(110) face of bare molybdenum, ordered monolayer of the sulfonic acid C18H38O3S (R-SO3H → RSO3* + ½ H2, R = octadecyl), molecules packed at 4.77 per nm², 1 to a cell by BEEF-vdW on rev-vdW-DF2 geometries (remark: not checked against measurements) → reaction energy per molecule relative to the uncoated surface and gas-phase molecules (negative = favorable) -3.26 eV, work function of the bare surface 4.79 eV
alpha-quartz SiO2 in P3221, Mg on Si's site next to S on O's site, charge 0 by r2SCAN meta-GGA (remark: such values missed their lab check) → O 1s binding energy shift relative to defect-free bulk in the initial-state approximation (single atom 1.2 Å from the defect centre) 1.52 eV, O 1s binding energy shift relative to defect-free bulk in the initial-state approximation (single atom 1.9 Å from the defect centre) -2.21 eV, O 1s binding energy shift relative to defect-free bulk in the initial-state approximation (single atom 2.2 Å from the defect centre) -2.20 eV, Si 2p binding energy shift relative to defect-free bulk in the initial-state approximation (single atom 2.8 Å from the defect centre) 0.52 eV, Si 2p binding energy shift relative to defect-free bulk in the initial-state approximation (single atom 3.0 Å from the defect centre) 0.23 eV, Si 2p binding energy shift relative to defect-free bulk in the initial-state approximation (single atom 3.1 Å from the defect centre) -1.04 eV
indium gallium zinc oxide in R3m, vacancy on O's site, 1×10^20 uncharged defects per cm³ at O positions with 1 Ga and 3 Zn in the first shell, ordered lattice, mean over all directions by r²SCAN + T-matrix and Boltzmann transport (remark: this method missed its lab check; the real, disordered material conducts heat much less well; a lower structure may have been missed; this charge state may not be the stable one) → κ_lat(200 K) 29.7 W m⁻¹ K⁻¹, κ_lat(400 K) 14.0 W m⁻¹ K⁻¹, κ_lat(600 K) 9.40 W m⁻¹ K⁻¹
clean α-Al2O3(0001), Cl atom (in Cl3Hf; bonded to Hf, and to Al of the surface; Cl-Hf 2.67 Å, Cl-surface Al 2.30 Å) of the adsorbed product of the step HfCl4 → HfCl3* + Cl*, at a coverage of 0.73/nm² by PBEsol ΔSCF on r²SCAN+rVV10 geometries (remark: its lab check passed, but had no case like this; the product may have lower forms) → Cl 2p3/2 core-electron binding energy (CEBE) from the adsorbate-free substrate's vacuum level on a scale anchored to one measured line 204.23 eV
initially bare wurtzite ZnO(10-10), after replacing 6.0 O per nm² by 2 F each, reaction O(surface) + 2 HF(g) → 2 F(surface) + H2O(g), 1.34 nm² cell by RPBE//r²SCAN+rVV10 (remark: not checked against measurements) → cumulative average reaction energy up to this coverage, starting from zero -1.49 eV, interval-averaged reaction energy (coverage from 4.5/nm² to the current coverage) -2.27 eV
ZnF2(110) + 1 ZnF2 unit, reaction Zn* + F* + CH4(g) → Zn(CH3)* + HF(g) at the added Zn atom (originally bonded to 5 F), lateral cell area of 1.65 nm² by ωB97M-V//r²SCAN+rVV10 (remark: not checked against measurements) → ΔE of ligand uptake 1.31 eV
β-silicon carbide, Br-on-C substitution, +3 charge state, excluding phonon scattering by free carriers by HSE06 (partly with r²SCAN force constants) + T-matrix and Boltzmann transport (remark: the same calculation in r2SCAN missed its lab check on dopants that give free carriers; the defect's scattering is probably a little low; may not be converged in the phonon mesh; from a small supercell, whose images affect the defect strongly) → 300 K lattice thermal conductivity at a defect density of 1E17 cm-3 537 W m⁻¹ K⁻¹, kL (300 K, defect conc. 1e18 cm⁻³) 508 W m⁻¹ K⁻¹, phononic thermal conductivity at 300 K with 1 × 10¹⁹ defects per cubic centimetre 394 W m⁻¹ K⁻¹, 300 K lattice thermal conductivity at a defect density of 1E20 cm-3 206 W m⁻¹ K⁻¹
vacuum-separated HfO2 (101) slab containing 4 cation planes and constructed from the non-centrosymmetric orthorhombic structure (space group Pca2_1), polarized along c, with F⁻ adsorbates on the positive surface and fluorine substituted for oxygen on the negative, each at a coverage of 1 per 36 Å² by one-shot HSE06 on r²SCAN+rVV10 orbitals and geometries (remark: not checked against measurements; the k-mesh can miss a band edge) → bulk-referenced electron affinity (positive polarization face) 1.89 eV, electron affinity from the bulk CBM at the negative polar surface 2.59 eV
sinoite (disilicon dinitride oxide), Zn-on-Si substitution, total magnetic moment 2 μB for q = 0 and 1 μB for q = -1, metastable configuration at q = -1 by HSE06 hybrid DFT → mass-weighted displacement ΔQ between charge states 0 and -1 1.39 amu^½ Å, largest single-atom relaxation between charge states 0 and -1 0.13 angstrom
beta-silicon nitride, B-C pair (B_Si–C_N), charge -1, spin 1/2, on the N site with 3 Si at a mean 1.73 Å, about Cs symmetry, nucleus: N with 3 Si at 1.73 to 1.75 Å, 2.95 Å from the atom with the most spin, mean of 2 alike by DD-PBE0 on HSE06 geometries → a_iso(¹⁴N) 3.06 MHz, nitrogen-14 anisotropic hyperfine parameter (A∥ − a)/2 0.74 MHz, ¹⁴N nuclear quadrupole coupling constant -2.32 MHz, net unpaired spin inside the atomic Voronoi polyhedron 0.011 electrons
SiF4 on clean Ru(0001), coverage 0.99 × 10¹⁴ cm⁻², molecular state by r²SCAN+rVV10 → slab deformation energy 0.00 eV, adsorbate preparation energy 0.00 eV, adsorbate-slab interaction energy, excluding deformation energies -0.35 eV, nonlocal dispersion component of E_ads -0.25 eV, adsorption-induced change in zero-point energy 0.00 eV, ω_max of the adsorbate (harmonic) 1018 cm⁻¹
diamond cubic Si in Fd-3m, interstitial N next to interstitial O, charge 0, spin 1/2, about Cs symmetry, nucleus: Si with 4 Si at 2.34 to 2.36 Å, 3.78 Å from the atom with the most spin, mean of 2 alike by HSE06 hybrid DFT (remark: this charge is never the stable one; the isotropic part lacks core polarization) → ²⁹Si isotropic hyperfine coupling constant -26.2 MHz, axial component b of the ²⁹Si hyperfine tensor (A∥ = a + 2b) -3.47 MHz
polar orthorhombic (Pca21) ZrO2, (111) film at -2% biaxial strain by r²SCAN+rVV10 → mean Bader net atomic charge on zirconium 2.69 e, mean Bader net atomic charge on oxygen -1.34 e
an isolated pair of neutral Sr and Tc atoms, lowest electronic state found, spin-unrestricted by scalar-relativistic r²SCAN → net unpaired electron count at an internuclear distance of 1.4 Å 1, net unpaired electron count at an internuclear distance of 1.5 Å 1, net unpaired electron count at an internuclear distance of 1.6 Å 1, net unpaired electron count at an internuclear distance of 1.8 Å 1, net unpaired electron count at an internuclear distance of 2 Å 3
AlCl3 adsorbed on GaN(0001) with 3/4 ML Cl (three Cl per four top Ga atoms), coverage 0.95 × 10¹⁴ cm⁻², molecular state by ωB97M-V//r²SCAN+rVV10 (remark: not checked against measurements; the slab has an unscreened polarization field) → adsorption energy referenced to half a gas-phase Al2Cl6 molecule 0.09 eV
the gas-phase ligand exchange TaI5 + Zn(C2H5)2 → Ta(C2H5)I4 + Zn(C2H5)I by PBE0-D3(BJ)//ωB97X-D3(BJ) (remark: not checked against measurements) → enthalpy of reaction at 298 K -64.0 kJ mol⁻¹
monoclinic (P21/c) Hf0.5Zr0.5O2 with Y on 3.12% and Sc on 3.12% of cation sites and compensating vacancies on 1.56% of O sites, σ = 0, single SQS configuration, Hf15Zr15YScO63 by r²SCAN+rVV10 → density (ρ) 7.738 g/cm^3, effective phonon frequency of the polar modes 346 cm⁻¹
gas-phase dissociative ionization e⁻ + Ir(EtCp)(C2H4) → Ir(C2H4) + EtCp⁺ + 2 e⁻ by PBE0-D3(BJ)//ωB97X-D3(BJ) (remark: not checked against measurements; a ground state's spin is unsure) → thermochemical reaction threshold ΔE(0 K) 11.79 eV
wurtzite Al0.75Sc0.25N with 2.08% B on the cation sublattice, σ = 0, single SQS configuration, Al35Sc12BN48 by r²SCAN+rVV10 → mean BEC of Al perpendicular to c 2.60 e, mean Born effective charge of aluminum parallel to the c axis 2.75 e, mean BEC of Sc perpendicular to c 3.00 e, mean Born effective charge of scandium parallel to the c axis 3.24 e, mean BEC of B perpendicular to c 2.61 e, mean Born effective charge of boron parallel to the c axis 2.36 e
adsorbed CHCHCCHCHC on Co(0001) by rev-vdW-DF2 (remark: this method missed its lab check) → E_form using CH4 gas and H2 gas as references 6.39 eV
carbon occupying one chlorine site in a single layer of β-ZrNCl in vacuum by dielectric-dependent range-separated hybrid r²SCAN (remark: such values missed their lab check) → (0/-1) thermodynamic transition level above the valence band edge 3.41 eV, (0/-1) thermodynamic transition level below the conduction band edge 0.47 eV, (0/-1) charge transition level relative to the vacuum level -4.56 eV, (-1/-2) thermodynamic transition level above the valence band edge 4.06 eV, (-1/-2) thermodynamic transition level below the conduction band edge -0.18 eV, (-1/-2) charge transition level relative to the vacuum level -3.91 eV
gaseous AlCl(NMe2), name: chloro(dimethylamido)aluminium by binary-encounter-Bethe (BEB) theory on Hartree-Fock orbitals with an ωB97M-V threshold (remark: not checked against measurements) → Maxwellian-averaged ionization rate coefficient at an electron temperature of 2 eV 5.6e-16 m³/s, Maxwellian-averaged ionization rate coefficient at an electron temperature of 3 eV 3.7e-15 m³/s, Maxwellian-averaged ionization rate coefficient at an electron temperature of 5 eV 2.1e-14 m³/s, Maxwellian-averaged ionization rate coefficient at an electron temperature of 10 eV 1e-13 m³/s
an O vacancy holding one H in amorphous In-Ga-Zn oxide (In:Ga:Zn = 5:1:6), mean over 4 sites with 2 In + 2 Zn around the site by HSE06 hybrid DFT (remark: a learned potential made the glass; not checked against measurements; leaves out levels buried in the valence band; some of its traps are shallow in r2SCAN, and may ionise in a larger cell) → Ed − EC (filled KS defect level), q = -1 -0.60 eV
gaseous Rh(NMe2)2, name: bis(dimethylamido)rhodium by binary-encounter-Bethe (BEB) theory on Hartree-Fock orbitals with an ωB97M-V threshold (remark: not checked against measurements; its ionization threshold is unsure; Hartree-Fock's electronic state may differ from DFT's) → Maxwellian-averaged ionization rate coefficient at an electron temperature of 2 eV 8.2e-16 m³/s, Maxwellian-averaged ionization rate coefficient at an electron temperature of 3 eV 5.1e-15 m³/s, Maxwellian-averaged ionization rate coefficient at an electron temperature of 5 eV 2.9e-14 m³/s, Maxwellian-averaged ionization rate coefficient at an electron temperature of 10 eV 1.4e-13 m³/s